Computed values

Ru₂B₃/4H-SiC(0001) was studied in r2SCAN with HSE06 band edges (remark: this method failed its lab check), where its ΦBn equals 0.00 eV and its ΦBp equals 3.14 eV.